First-principles data

Crystal	Space group	Method	Remark	Ga2Se5–Ga2S5 mixing energy (C2/m endmembers as reference) [meV/atom]
monoclinic Ga2 S2 Se3	Cm	r2SCAN+D3(BJ)	doubtful: the cell and its end members may not have kept one structure	34.24